## In1 Sb1 Sn2 Te5 (space group Cmc2$_{1}$), two-dimensional structure, 2 monolayers
r²SCAN+rVV10 results
hole effective mass m$_{h}$* harmonically averaged over directions: 0.195 m0

## Ag1 Au1 In2 O4 (space group P2/m)
GGA-PBEsol results
hole effective mass m$_{h}$* harmonically averaged over directions: 0.493 m0
formation energy referenced to the R-3m phases of AgInO$_{2}$ and AuInO$_{2}$: -12.33 meV/atom

## C6 Ge6 Si3 Sn1 (space group Pm)
r²SCAN results
hole effective mass m$_{h}$* harmonically averaged over directions: 0.412 m0
formation energy referenced to the Fmm2 phases of Ge$_{3}$Si$_{2}$C$_{3}$ and Ge$_{3}$Sn$_{2}$C$_{3}$: 10.92 meV/atom

## Be3 Hg1 S4 (space group P-43m)
DFT-LDA results
hole effective mass m$_{h}$* harmonically averaged over directions: 0.531 m0

## CaBiSbO4 (space group Cm)
GGA-PBEsol results
remark: doubtful
hole effective mass m$_{h}$* harmonically averaged over directions: 2.035 m0

## Na2 Pb2 S3 (space group C2/m)
GAM results
remark: doubtful
hole effective mass m$_{h}$* harmonically averaged over directions: 0.549 m0

## selenium(VI) oxide (space group R-3c)
r²SCAN results
hole effective mass m$_{h}$* harmonically averaged over directions: 2.171 m0

## Mo5 S3 Se7 (space group Cm)
rVV10 results
hole effective mass m$_{h}$* harmonically averaged over directions: 0.905 m0
VRH shear modulus G: 31.64 GPa
polycrystalline Young's modulus (Hill): 78.71 GPa
ν$_{VRH}$: 0.244

## Hg1 Mg3 Se2 Te2 (space group Cmm2)
GGA-PBEsol results
hole effective mass m$_{h}$* harmonically averaged over directions: 0.273 m0
VRH shear modulus G: 13.18 GPa
polycrystalline Young's modulus (Hill): 35.73 GPa
maximum phonon frequency at Γ (simulation cell): 285.6 cm⁻¹
formation energy referenced to the P-43m phases of Mg$_{3}$HgTe$_{4}$ and Mg$_{3}$HgSe$_{4}$: 13.28 meV/atom
ν$_{VRH}$: 0.356

## Be2Sn2PAs3 (space group C2)
DFT-LDA results
hole effective mass m$_{h}$* harmonically averaged over directions: 0.157 m0

## Br1 Cl5 Rb2 Ti1 (space group I4mm)
r²SCAN results
remark: doubtful
hole effective mass m$_{h}$* harmonically averaged over directions: 1.244 m0

## Cd2 Cs2 K1 Mg2 Rb1 Sb4 (space group Fmm2)
BEEF-vdW results
remark: doubtful: the gap is so narrow that the bands may be inverted
hole effective mass m$_{h}$* harmonically averaged over directions: 0.422 m0

## Cd1 Hg1 Se8 Zn6 (space group Cm)
r²SCAN results
hole effective mass m$_{h}$* harmonically averaged over directions: 0.337 m0

## Ca5 Mg1 S2 Te4 (space group C2/m)
r²SCAN+D3(BJ) results
hole effective mass m$_{h}$* harmonically averaged over directions: 0.388 m0

## LaAuS2 (space group C2/m)
r²SCAN results
remark: doubtful
hole effective mass m$_{h}$* harmonically averaged over directions: 1.033 m0

## RbKH2I4 (space group I422)
r²SCAN-L results
remark: doubtful
hole effective mass m$_{h}$* harmonically averaged over directions: 0.889 m0

## ScInW2O8 (space group P-3m1)
r²SCAN results
remark: doubtful
hole effective mass m$_{h}$* harmonically averaged over directions: 3.994 m0

## MgVI4 (space group P2/m), sheet, 1 layer
r²SCAN+D3(BJ) results
hole effective mass m$_{h}$* harmonically averaged over directions: 2.858 m0
largest atomic spin magnetic moment: 2.798 μB

## BSe (space group P-3m1)
r²SCAN+D4 results
hole effective mass m$_{h}$* harmonically averaged over directions: 0.595 m0

## Cs4 O4 Rh1 (space group I4/m)
WC results
remark: not the ground state
hole effective mass m$_{h}$* harmonically averaged over directions: 3.772 m0
largest atomic spin magnetic moment: 1.522 μB

## Ba3 Ca1 Se1 Te3 (space group Amm2)
r²SCAN results
hole effective mass m$_{h}$* harmonically averaged over directions: 0.427 m0
formation energy referenced to the Cmmm phases of Ba$_{3}$CaSe$_{4}$ and Ba$_{3}$CaTe$_{4}$: 23.36 meV/atom

## nickel(II) perrhenate (space group P-3m1), two-dimensional structure, 1L
HISS results
hole effective mass m$_{h}$* harmonically averaged over directions: 2.111 m0
largest atomic spin magnetic moment: 1.787 μB

## Hf1 O4 Zn2 (space group C2/m)
r²SCAN results
hole effective mass m$_{h}$* harmonically averaged over directions: 1.362 m0

## Ba2Cu2Cd2S5 (space group C2/m)
LDA+U results
hole effective mass m$_{h}$* harmonically averaged over directions: 0.463 m0

## Li2BaSiSTeSe2 (space group Cm)
HSE results
hole effective mass m$_{h}$* harmonically averaged over directions: 0.644 m0

## In2 S5 (space group C2/m)
r²SCAN+D3(BJ) results
remark: doubtful
hole effective mass m$_{h}$* harmonically averaged over directions: 1.445 m0

## Sr5N2SeS (space group Cm)
GLLB-SC results
hole effective mass m$_{h}$* harmonically averaged over directions: 2.457 m0

## CaPbMo2O8 (space group I-4)
AM05 results
hole effective mass m$_{h}$* harmonically averaged over directions: 1.951 m0

## CuAlSeTe (space group Cc)
HSE12 results
hole effective mass m$_{h}$* harmonically averaged over directions: 0.363 m0

## Be2Zn3SSe4 (space group Cm)
WC results
hole effective mass m$_{h}$* harmonically averaged over directions: 0.339 m0

## S1 Se1 Sn1 Zn1 (space group R3m), two-dimensional structure, 3 monolayers
rev-vdW-DF2 results
hole effective mass m$_{h}$* harmonically averaged over directions: 1.709 m0

## Ge2 H3 In3 Sn1 Sr3 (space group R3)
GGA-PBEsol results
hole effective mass m$_{h}$* harmonically averaged over directions: 0.321 m0
VRH shear modulus G: 31.25 GPa
polycrystalline Young's modulus (Hill): 75.78 GPa
maximum phonon frequency at Γ (simulation cell): 1082 cm⁻¹
formation energy referenced to the P3m1 phases of SrInGeH and SrInSnH: 2.104 meV/atom
ν$_{VRH}$: 0.212